- tetragonal TiCaO<sub>3</sub> perovskite, +2.4% biaxial strain in the (001) plane, other dimensions held: r2SCAN elastic strain energy 14.80 meV/atom, avg. in-plane stress (+ = tension) 8.778 GPa
- ZrTiSi2 (Pmn21), -4.5% uniaxial strain along [010], other dimensions held: r2SCAN elastic strain energy 27.02 meV/atom, σ (uniaxial, tension positive) -12.03 GPa
- ordered W<sub>0.5</sub>Mo<sub>0.5</sub>Ge<sub>0.5</sub>Si<sub>1.5</sub> (Amm2), +0.5% biaxial strain in the (100) plane: PBEsol elastic strain energy 1.113 meV/atom, avg. in-plane stress (+ = tension) 2.656 GPa
- MoTiN (I-4m2), -1.6% biaxial strain in the (001) plane: PET-OMat-S (machine-learned potential) elastic strain energy 7.056 meV/atom, avg. in-plane stress (+ = tension) -6.091 GPa